Calculations on N absorbed interstitially just under the (110) surface of Cu (energetically most favourable site 2.15–4.3 Å into the slab, at 1.8 N atoms per square nanometre) with RPBE on rescaled rev-vdW-DF2 geometries (remark: the same calculation in rev-vdW-DF2 missed its lab check on pure metals) yield an absorption energy of N relative to NH3(g) − 3/2 H2(g) (negative = exothermic) of 3.19 eV and a relative energy vs. surface N of 0.95 eV.